First-principles data

## polar orthorhombic (Pca21) ZrO2 with Ca on 3.12% of the cation sites and compensating vacancies on 1.56% of the O sites, (001) film at -1% biaxial strain, one quasi-random Zr31CaO63 cell, lowest unconstrained path found for polarization reversal in 32 formula units
r2SCAN+rVV10 results
volume per cation site (at the transition state): 33.59 Å³
calculated band gap (at the transition state): 4.37 eV

## wurtzite polymorph of AlN, (0001) epitaxial film, -1% biaxial strain, polarization reversal of 48 formula units along the lowest path found without constraints
r2SCAN+rVV10 results
volume per cation site (at the transition state): 20.79 Å³
c/a ratio (at the transition state): 1.655
calculated band gap (at the transition state): 4.59 eV

## Pca2₁ HfO₂ with 6.25% C on the cation sites, unstressed, one Hf₃₀C₂O₆₄ SQS, +P to −P along the lowest unconstrained path located, 32 f.u. switched
r2SCAN+rVV10 results
volume per cation site (at the transition state): 34.32 Å³
calculated band gap (at the transition state): 3.60 eV

## Sc-substituted polar orthorhombic ZrO₂ with Sc on 6.25% of cation sites and 1.56% of the O sites vacant to compensate it, (111) film, ε_xx = ε_yy = +1%, single SQS cell (Zr₃₀Sc₂O₆₃), lowest unconstrained switching pathway found, 32 f.u. switched
r2SCAN+rVV10 results
volume per cation site (at the transition state): 34.09 Å³
calculated band gap (at the transition state): 4.27 eV

## Cr-substituted polar orthorhombic ZrO₂ with Cr on 12.5% of cation sites and 3.12% of the O sites vacant to compensate it, zero stress, single Zr₂₈Cr₄O₆₂ SQS, homogeneous polarization switching via the tetragonal phase
r2SCAN+rVV10 results
remark: the tetragonal structure is distorted
volume per cation site (at the transition state): 33.54 Å³
calculated band gap (at the transition state): 2.18 eV

## Pca2₁ ZrO₂ with 3.12% Si on the cation sites, zero stress, single Zr₃₁SiO₆₄ SQS, homogeneous polarization switching via the tetragonal phase
r2SCAN+rVV10 results
volume per cation site (at the transition state): 34.01 Å³
calculated band gap (at the transition state): 4.46 eV

## wurtzite GaN doped with 33.3% Er on the cation sites, unstressed, one Ga₃₂Er₁₆N₄₈ SQS, +P to −P along the lowest unconstrained path located, 48 f.u. switched
r2SCAN+rVV10 results
remark: 4f levels left out
volume per cation site (at the transition state): 26.76 Å³
c/a ratio (at the transition state): 1.599
calculated band gap (at the transition state): 1.90 eV

## monoclinic P21/c HfO₂ with 6.25% cation-site Ca doping and 3.12% of O sites vacant for charge compensation, in-plane cell vectors of the polar phase's (111) plane scaled by +2% biaxial strain, own orientation of lowest energy, one special quasi-random Hf₃₀Ca₂O₆₂ cell
r2SCAN+rVV10 results
volume per cation site: 33.60 Å³
mean in-plane stress (positive if tensile): -2.6 GPa

## P42/nmc ZrO₂ containing 3.12% uncompensated V_O per O site, in-plane lattice fixed to that of the (111)-oriented polar phase under +2% biaxial strain, own lowest-energy orientation, Zr₃₂O₆₂ supercell
r2SCAN+rVV10 results
volume per cation site: 34.13 Å³
mean in-plane stress (positive if tensile): 4.2 GPa

## tetragonal P42/nmc HfO₂ with Sm substituting 6.25% of the cation sites and charge-compensating vacancies on 1.56% of the O sites, zero external stress, random alloy modelled by one Hf₃₀Sm₂O₆₃ SQS
r2SCAN+rVV10 results
remark: the tetragonal cell is distorted, and is tetragonal only on average
volume per cation site: 33.34 Å³

## antipolar orthorhombic (Pbca) HfO₂ doped with 6.25 cat.% Ce, in-plane cell vectors of the polar phase's (001) plane scaled by -3% biaxial strain, own orientation of lowest energy, one special quasi-random Hf₃₀Ce₂O₆₄ cell
r2SCAN+rVV10 results
volume per cation site: 32.95 Å³
mean in-plane stress (positive if tensile): -4.1 GPa

## antipolar orthorhombic (Pbca) Hf0.5Zr0.5O2 with In on 6.25% of the cation sites and Ta on 6.25% of the cation sites, stress-free, one quasi-random Hf14Zr14In2Ta2O64 cell
r2SCAN+rVV10 results
volume per cation site: 33.17 Å³

## Be-Ti co-doped wurtzite GaN with 4.17% Be and 4.17% Ti on the cation sites, zero external stress, random alloy modelled by one Ga₄₄Be₂Ti₂N₄₈ SQS
r2SCAN+rVV10 results
volume per cation site: 22.39 Å³
c/a ratio: 1.625
mean internal parameter u: 0.3770

## tetragonal P42/nmc ZrO₂ with Ba substituting 3.12% of the cation sites and charge-compensating vacancies on 1.56% of the O sites, in-plane cell vectors of the polar phase's (001) plane scaled by -2% biaxial strain, own orientation of lowest energy, one special quasi-random Zr₃₁BaO₆₃ cell
r2SCAN+rVV10 results
volume per cation site: 33.72 Å³
mean in-plane stress (positive if tensile): -3.8 GPa

## non-polar Pbcn phase of HfO₂ with 6.25% of the cations replaced by Co and 3.12% of the O sites vacant for charge compensation, zero external stress, random alloy modelled by one Hf₃₀Co₂O₆₂ SQS
r2SCAN+rVV10 results
volume per cation site: 36.29 Å³
net spin moment of the cell (from a start with parallel spins): 6 μB

## Ca-substituted polar orthorhombic HfO₂ with Ca on 3.12% of cation sites and 1.56% of the O sites vacant to compensate it, ε = +3% (biaxial), (001) film, Hf₃₁CaO₆₃ SQS supercell, uniform P reversal, spacer and polar layers trading places
r2SCAN+rVV10 results
volume per cation site (at the transition state): 34.83 Å³
calculated band gap (at the transition state): 4.11 eV

## tetragonal P42/nmc HfO₂ with Gd substituting 12.5% of the cation sites and charge-compensating vacancies on 3.12% of the O sites, in-plane cell vectors of the polar phase's (111) plane scaled by -2% biaxial strain, own orientation of lowest energy, one special quasi-random Hf₂₈Gd₄O₆₂ cell
r2SCAN+rVV10 results
remark: the tetragonal cell is distorted, and is tetragonal only on average
volume per cation site: 33.23 Å³
mean in-plane stress (positive if tensile): -4.2 GPa

## Mg-substituted polar orthorhombic ZrO₂ with Mg on 3.12% of cation sites and 1.56% of the O sites vacant to compensate it, (111) film, ε_xx = ε_yy = -2%, single SQS cell (Zr₃₁MgO₆₃)
r2SCAN+rVV10 results
volume per cation site: 33.17 Å³
mean polar displacement of the anions from their fluorite sites: 0.287 Å
mean in-plane stress (positive if tensile): -7.5 GPa

## wurtzite AlN with Sc on 33.3% of the cation sites, with the dopants filling whole columns along c, stress-free, Al32Sc16N48 cell
r2SCAN+rVV10 results
volume per cation site: 23.02 Å³
c/a ratio: 1.536
mean internal parameter u: 0.3943

## antipolar orthorhombic (Pbca) HfO2 with Gd on 3.12% of the cation sites, Sc on 3.12% of the cation sites and compensating vacancies on 1.56% of the O sites, stress-free, one quasi-random Hf30GdScO63 cell
r2SCAN+rVV10 results
volume per cation site: 33.15 Å³

## rock salt GaN with Ca on 33.3% of the cation sites and Ta on 16.7% of the cation sites, stress-free, one quasi-random Ga24Ca16Ta8N48 cell
r2SCAN+rVV10 results
volume per cation site: 23.72 Å³

## gadolinium-doped zinc blende AlN, 4.17 at.% on the cation sublattice, zero external stress, random alloy modelled by one Al₄₆Gd₂N₄₈ SQS
r2SCAN+rVV10 results
volume per cation site: 21.37 Å³

## Mg-Si co-doped wurtzite GaN with 12.5% Mg and 12.5% Si on the cation sites, unstressed, one Ga₃₆Mg₆Si₆N₄₈ SQS, +P to −P along the lowest unconstrained path located, 48 f.u. switched
r2SCAN+rVV10 results
volume per cation site (at the transition state): 22.87 Å³
c/a ratio (at the transition state): 1.637
calculated band gap (at the transition state): 2.07 eV

## wurtzite Al₀.₆₇Sc₀.₃₃N doped with 8.33% Y on the cation sites, (0001) film, ε_xx = ε_yy = +2%, single SQS cell (Al₂₈Sc₁₆Y₄N₄₈), lowest unconstrained switching pathway found, 48 f.u. switched
r2SCAN+rVV10 results
volume per cation site (at the transition state): 24.04 Å³
c/a ratio (at the transition state): 1.421
calculated band gap (at the transition state): 2.42 eV